GW (G₀W₀@PBEsol) run on Mo2SeTe3 [P3m1], +1.6% uniaxial strain along [0001] finished: theoretical energy gap = 1.0 eV
DFT-PBE run on Tm3Co6Sn5 [Immm] finished: E_form = -0.3 eV per atom